r²SCAN+rVV10 run on film of RuO₂(110) (P4₂/mnm) on Sr₃Ti₂O₇(001) (I4/mmm) (remark: this method failed a lab check: work of separation) finished: ideal work of separation = 1.06 J m-2
r²SCAN+rVV10 run on film of NbN(10-10) (P-6m2) on FeB(001) (Pnma), fit 2 finished: ideal work of separation = 2.55 J m-2, shortest nearest-neighbor distance across the interface = 1.44 angstrom, work function of the film minus that of the substrate = 0.775 eV